Be$_{2}$ThSe$_{4}$ (Cccm, orthorhombic) by HSE -> calculated E$_{gap}$ 1.92 eV
Nb3SeBr7 (P3m1) by HSE -> calculated E$_{gap}$ 1.55 eV
K2Te2 (P-62m) by r2SCAN+rVV10 -> calculated E$_{gap}$ 0.48 eV
Sr$_{2}$Cu$_{2}$HfS$_{5}$ (C2/m, monoclinic) by HSE -> calculated E$_{gap}$ 1.06 eV
Ba(N$_{3}$)F (P4/nmm, tetragonal) by HSE -> calculated E$_{gap}$ 5.56 eV
LiZn$_{4}$As$_{3}$ (Ibca, orthorhombic) by r²SCAN -> calculated E$_{gap}$ 0.00 eV
ZnTeO$_{4}$ (P2/c, monoclinic) by HSE -> calculated E$_{gap}$ 2.92 eV
Ba2HgAs2 (Cmc21) by HSE -> calculated E$_{gap}$ 0.64 eV
MoSb$_{2}$O$_{6}$ (Pc, monoclinic) by HSE -> calculated E$_{gap}$ 2.56 eV
Na$_{3}$Ti$_{2}$O$_{2}$(PO$_{4}$)$_{2}$F (Fmm2, orthorhombic) by HSE -> calculated E$_{gap}$ 5.28 eV
AgSn$_{2}$F$_{5}$ (I4/mmm, tetragonal) by HSE -> calculated E$_{gap}$ 4.28 eV
MgTa$_{2}$O$_{3}$N$_{2}$ (Cmcm, orthorhombic) by HSE -> calculated E$_{gap}$ 3.15 eV
Ga6S7 (P3m1) by DD-RSH-CAM with spin-orbit coupling -> calculated E$_{gap}$ 2.27 eV
M-fergusonite lutetium orthoniobate by HSE -> calculated E$_{gap}$ 5.23 eV
LiAgO (Cmme) by HSE -> calculated E$_{gap}$ 2.18 eV
B$_{2}$CN$_{2}$ (Cm, monoclinic) by HSE -> calculated E$_{gap}$ 2.09 eV
sodium hexachlorohafnate (P$\bar{3}$1m, trigonal) by r2SCAN+rVV10 -> calculated E$_{gap}$ 4.51 eV
Sn$_{2}$ClF$_{3}$ (P2$_{1}$3, cubic) by r²SCAN -> calculated E$_{gap}$ 4.00 eV
KCrSnSe$_{4}$ (Pm, monoclinic) by r2SCAN+rVV10 -> calculated E$_{gap}$ 0.77 eV
ordered NaBr$_{0.2}$Cl$_{0.8}$ (R$\bar{3}$m, rhombohedral) by DD-RSH-CAM with spin-orbit coupling -> calculated E$_{gap}$ 7.56 eV
K$_{2}$ThC$_{6}$Sb$_{2}$ (P$\bar{3}$m1, trigonal) by r²SCAN -> calculated E$_{gap}$ 0.00 eV
AlNbO$_{3}$ (P$\bar{6}$m2, hexagonal) by HSE -> calculated E$_{gap}$ 2.17 eV
PdBeSi$_{3}$ (P3m1, trigonal) by r²SCAN -> calculated E$_{gap}$ 0.00 eV
Li₂AuAlAs₂ (Ibam, no. 72) by HSE06 with spin-orbit coupling -> calculated E$_{gap}$ 0.83 eV